Computed values

Au8Mg2Sn [Immm] by r²SCAN → CIE L* 88, CIELAB a* -2, b* value 5, C*ab 5
La2Cu7Al [P-4m2] by r²SCAN → CIE L* 82, CIELAB a* 4, b* value 7, C*ab 7